Calculations on Sn substituting for As (site 3 of 6) in InGa5As6 [Pm] (8.33% Sn) with DFT (LDA) (remark: doubtful) yield a total magnetization of the cell of 0.002 μ_B and a largest on-site spin moment of 0.000 μ_B. With DFT-PBEsol, we obtain for the point defect Te_Pb⁰ in SnPbTe₂ [No. 166] (calculated in a cell of 28 atoms) (remark: doubtful) a total magnetization of the cell of 0.009 μ_B. With DFT-PBEsol, we obtain for the point defect Li_Al⁰ in AlLiO₂ [No. 92] (calculated in a cell of 32 atoms) a total magnetization of the cell of 2 μ_B and a largest on-site spin moment of 0.318 μ_B. With DFT-PBEsol, we obtain for the point defect N_C in beta-SiC (substituted fraction x = 1/27) (remark: doubtful) a total magnetization of the cell of 0.174 μ_B and a largest on-site spin moment of 0.002 μ_B. With DFT-PBEsol, we obtain for the point defect Ga_Te⁰ in Ga₂S₂Te [No. 109] (calculated in a cell of 30 atoms) a total magnetization of the cell of 1 μ_B and a largest on-site spin moment of 0.188 μ_B. With RPBE, we obtain for the point defect Cd_Ga in Al₂GaN₃ [No. 156] (substituted fraction x = 1/4) (remark: doubtful) a total magnetization of the cell of 1 μ_B. With DFT-PBE, we obtain for the point defect As_S in tetragonal SiS₂ (doped with 6.25% arsenic) a total magnetization of the cell of 0.999 μ_B and a largest on-site spin moment of 0.362 μ_B. Calculations on P substituting for Te in wurtzite MgTe [P63mc] (under -0.75% of biaxial strain in the (0001) plane, 12.5% P) with PBE+D4 (remark: doubtful) yield a total magnetization of the cell of 0.449 μ_B and a largest on-site spin moment of 0.192 μ_B.